Simulation summary

| crystal | system | functional | remark | result |
|---|---|---|---|---|
| splitting of a free RuOBr2 molecule into neutral RuOBr and Br fragments | - | r2SCAN-D4//ωB97X-D3(BJ) | not checked against measurements; a ground state's spin is unsure | bond cleavage energy at 0 K 3.13 eV |
| aqueous [GeCl6]²⁻ | octahedral, singlet | ωB97M-V/SMD//B3LYP-D4 with no outer waters | - | HOMO energy -9.383 eV; LUMO eigenvalue (state may have diffuse character) -0.409 eV; implicit solvation energy -674.0 kJ/mol; total dipole moment (COM origin) 0.01 D |
| Al(CH3)2Cl* dissociation into Al(CH3)Cl* and CH3* on Rh(111) | - | rev-vdW-DF2 | this method missed its lab check; it probably has a faster way to split | reaction barrier measured from the adsorbed reactant 0.02 eV; transition-state energy relative to the gas-phase reactant -1.95 eV |
| gaseous Cu(OAc) in the saturated vapor over solid Cu(OAc) | chain structure, space group P21/m, 4 formula units per primitive cell | PBE0-D4//rev-vdW-DF2 | the same calculation in rev-vdW-DF2 missed its lab check on differences between like compounds; melting and decomposition are ignored; this method overstates metal-organics' vapor pressures, on average over tenfold; a free molecule has an imaginary mode | mole fraction at T(P_vap = 1 Torr) 4.9e-13 |
| gaseous AsI2⁻ | anion of: arsenic diiodide | ωB97M-V//ωB97X-D3(BJ) | a ground state's spin is unsure | ground state multiplicity M 1 |
| OH-terminated amorphous SiO2 (4.1 OH nm⁻²) | reaction O-H* + WF6 → O-WF5* + HF at a full inhibitor layer of (dimethylamino)trimethylsilane (bound by SiMe3(NMe2) + H* → SiC3H9* + C2H7N; 2.8 per nm²), less one molecule per cell,, 1.45 nm² of surface per supercell | optB88-vdW//r2SCAN+rVV10 | not checked against measurements; one patch of a glass that a learned potential made; the slab has a lower form | transition-state energy referenced to the reactants at infinite separation 0.64 eV; activation energy from the adsorbed state 1.14 eV; ΔETS = ETS(with inhibitor) − ETS(without inhibitor), best site on each surface 0.53 eV; ΔEr for forming the adsorbed products from the non-interacting reactants 0.12 eV; net reaction energy with reactants and products at infinite separation 0.09 eV |
| bare Cu(111) | reaction [C2H3O2]* + Hf(NO3)4 → NO3* + [C2H3O2]Hf(NO3)3* at a full inhibitor layer of acetic acid (bound by AcOH → C2H3O2* + ½ H2; 6.7 per nm²), less one molecule per cell,, 1.48 nm² cell, gas at 10 Pa | transition-state theory on rev-vdW-DF2//r2SCAN+rVV10 | not checked against measurements; from a constrained structure, not a true saddle; the top may be a constrained point on the way into the layer; with estimated vibrations | log10(k/s⁻¹) from the adsorbed state at 250 °C 10.5 |
| bare (100) face of TiN | (2,4-dimethylpentadienyl)(ethylcyclopentadienyl)ruthenium adsorbed on a full inhibitor layer of aniline (bound by aniline → C6H6N* + ½ H2; 4.5 per nm²), less one molecule per cell,, 1.78 nm² of surface per supercell | transition-state theory on r2SCAN+rVV10 | not checked against measurements; its electronic state is in doubt; with estimated vibrations | Arrhenius Ea for molecular desorption at 250 °C 0.65 eV; log10 of the frequency factor for molecular desorption in s⁻¹ at 250 °C 18.9; log10 k_des (k_des in s⁻¹) for desorption of the intact molecule at 150 °C 11.2; log10 k_des (k_des in s⁻¹) for desorption of the intact molecule at 250 °C 12.7 |